compound; symmetry; method; enthalpy of formation [eV per atom]
NbTiSc2Ge2; P-4m2, #115; PBEsol; -0.7